Task: estimate the LDA result for 3R-molybdenum diselenide.
Answer: cell volume per atom 19.6 A^3/atom

Task: estimate the PET-OMAD-S (machine-learned potential) result for orthorhombic Hf$_4$Ir$_3$Rh$_3$ in Cmme, #67 (superlattice with 2/2 periodicity).
Answer: cell volume per atom 16.5 A^3/atom